DFT results

crystal	case	functional	remark	result
aqueous-phase oxidation of Ge(SiH$_3$)(OH)$_2$-SiH$_3$ (a cluster representing SiGe) at the Ge-Si bond by the HO$_2$⁻ ion	2 further explicit waters, etchant at 1 mol/L, multistep oxidation	LC-ωPBE-D3(BJ)/SMD//B3LYP-D4	this method missed its lab check; the change with temperature is unreliable; another path, with a much lower barrier, may be taken instead; ωB97M-V's barriers for Ge and SiGe are far above those from measured etch rates	log10 k (Eyring, per bond, k in s⁻¹, 80 °C, 1 M etchant) 2.0
the aqueous cleavage of the Si-C bond of Si(OH)F2-CH2SiH3 (a cluster model of SiC or SiCO) by HF	3 further explicit waters, etchant at 1 mol/L, associative path	ωB97M-V/C-PCM//B3LYP-D4	this method missed its lab check; the change with temperature is unreliable	log10 k (Eyring, per bond, k in s⁻¹, 80 °C, 1 M etchant) -11.2
aqueous cleavage of the Ti-N bond of Ti(NH2)3-NHTi(NH2)3 (a cluster model of a nitrogen-rich nitride of Ti) by HF2⁻	3 further explicit waters, etchant at 1 mol/L, a path on which the metal first binds the new group	LC-ωPBE-D3(BJ)/SMD//B3LYP-D4	this method missed its lab check; the change with temperature is unreliable; the metal has fewer neighbors than in many solids, so may react far more easily than its film; the metal may hold too few waters; ωB97M-V's barriers on metals are below measured ones; forms with a further bridge, which can be much lower, were left out	log10 k (Eyring, per bond, k in s⁻¹, 80 °C, 1 M etchant) 4.9
oxidative attack of aqueous H$_2$O$_2$, accompanied by the H$_3$O⁺ ion, on the Ga–As bond of the Ga(OH)$_2$(H$_2$O)-AsH$_2$ cluster representing GaAs	3 further explicit waters, etchant at 1 mol/L, its parts already together, multistep oxidation	ωB97M-V/C-PCM//B3LYP-D4	this method missed its lab check; the change with temperature is unreliable; B3LYP-D4 and ωB97M-V disagree, so the saddle may be misplaced; probably too high, as this functional overestimates saddles with a long O-O bond; the metal has fewer neighbors than in many solids, so may react far more easily than its film; the metal may hold too few waters; ωB97M-V's barriers on metals are below measured ones	log10 of the Eyring rate constant per bond (s⁻¹) at 80 °C and 1 M preassociated etchant -6.9